DFT results

1. a-HfO₂ slab with 6.7 surface OH per nm², diethylzinc adsorbed on a full inhibitor layer of butanethiol (bound by BuSH + OH* → C4H9S* + H2O; 3.3 per nm²), 1.19 nm² supercell: rev-vdW-DF2//r²SCAN+rVV10 (remark: not checked against measurements; one patch of a glass that a learned potential made) molecular E_ads, negative for exothermic adsorption -0.44 eV